{"formula": "bcc Mo Σ3 (112)[1-10] symmetric tilt grain boundary containing Al solute", "case": "solute concentration at the boundary of 1 atom/0.73 nm²", "xc": "DFT (PBEsol)", "remark": "the same calculation in r2SCAN missed its lab check", "minimum segregation energy over all sites, relative to a substitutional site in bulk Mo (negative if bound) [eV]": 0.01}